Calculated properties

Formula	Symmetry	System	Method	Remark	Result
amorphous indium gallium oxide with an atomic In:Ga ratio of 1:2	-	O atom (bonded to 2 In and 1 Ga; 2.63 Å from the defect) at an O vacancy (charge 0; the missing O was bonded to 1 In and 2 Ga; nearest metals Ga at 1.6 Å, In at 1.7 Å, Ga at 1.9 Å, Ga at 3.0 Å and Ga at 3.4 Å)	HSE06 on r²SCAN geometries	such values missed their lab check; a learned potential made the glass	¹⁷O quadrupolar coupling constant C_Q 5.78 MHz
As_2O≡Ga• centre near the interface of Al2O3 on Ga-terminated GaAs(001)	-	0.8 Å into the GaAs from interface 1, the upper cation-terminated (001) face of GaAs against Al2O3, total charge 0, reaction: among the atoms of Ga-H + H′2, a step that breaks Al-H and H-H and forms Ga-H and H-H	HISS	one path at one site in one model; a more direct path may be much lower; the start was held apart, and is no minimum; a doubtful saddle; no saddle lies above both ends; not checked against measurements	forward activation energy 0.00 eV
monoclinic HfO2(001) hydroxylated to 7.6 bridged OH groups/nm²	-	surface O atom (bonded to H and 2 Hf, and to Zn of the adsorbate; 0.2 Å above the adsorbate-free surface's top heavy atom) beside the adsorbed product of the step O-H* + ZnEt2 → O-ZnEt* + C2H6, areal coverage of 0.95 per square nanometer	r²SCAN ΔSCF on r²SCAN+rVV10 geometries	its lab check passed, but had no case like this; the product may have lower forms	O 1s core ionization energy (relative to the vacuum level of the surface with no adsorbate, calibrated using one experimental peak) 536.97 eV; EB(O 1s) − EB(substrate O 1s) 1.67 eV; initial-state component of the O 1s binding energy shift with respect to the substrate line 0.68 eV; final-state contribution to the O 1s core-level shift relative to the substrate peak 0.99 eV
beta-gallium oxide	No. 12	nitrogen on the oxygen site next to an oxygen-site vacancy (N_O–V_O), first O site 4-coordinate by Ga, mean 2.01 Å, second O site 3-coordinate by Ga, mean 1.87 Å, spin-only moments 1 μB (charge 0) and 0 μB (charge -1), charge 0 in a higher-lying local minimum	r2SCAN	one charge is never the lowest (negative U); this method missed its lab check	charge-state transition level (0/-1) referenced to the VBM 1.44 eV; charge-state transition level (0/-1) under the CBM 1.58 eV
hydroxylated monoclinic ZrO2(-111), with 4.5 bridging OH per nm²	-	surface Zr atom (bonded to 6 O; 1.3 Å below the adsorbate-free surface's top heavy atom) beside the adsorbed product of the step O-H* + (O)2Zr(C5H5)(NMe2)* → (O)3Zr(C5H5)* + HNMe2 (earlier: ZrCp(NMe2)3 binds at O-H and loses NMe2 as HNMe2, then the grafted group loses NMe2 as HNMe2 to another O-H), coverage 0.75 per nm²	PBEsol ΔSCF on r²SCAN+rVV10 geometries	its lab check passed, but had no case like this; its calibration, in a metal, may not carry over; the product may have lower forms; less sure for a transition metal in a compound	Zr 3d5/2 core ionization energy (relative to the vacuum level of the surface with no adsorbate, calibrated using one experimental peak) 185.73 eV
clean Ni(111) single-crystal surface	-	ordered monolayer of the alcohol C4H10O (R-OH → RO* + ½ H2, R = butyl), molecular coverage 5.5 nm⁻², 2 per periodic cell	optB88-vdW on rev-vdW-DF2 geometries	this kind of calculation missed its lab check; such changes were mostly too negative; noisy by about 0.05 eV	work function change upon coating -2.19 eV
bis(cyclopentadienyl)ruthenium adsorbed on a bare Ru(0001) slab	-	associative (non-dissociative) adsorption at 0.99 nm⁻²	rev-vdW-DF2	the same calculation in r2SCAN+rVV10 missed its lab check; partly dissociated, with a bond stretched by over 18%	adsorption energy E_ads (negative = exothermic) -2.54 eV
non-centrosymmetric orthorhombic Pca21 ZrO2 co-substituted with N on 1.56% of the anion positions and F on 1.56% of the anion positions	-	unclamped Zr32O62NF supercell, homogeneous polarization inversion that interconverts the polar and nonpolar layers	r2SCAN	the same calculation in r2SCAN+rVV10 missed its lab check; real films switch at far lower fields	intrinsic Ec from the steepest slope of the path (forward) 11.1 MV/cm; intrinsic coercive field from the maximum slope of the switching path, backward 7.7 MV/cm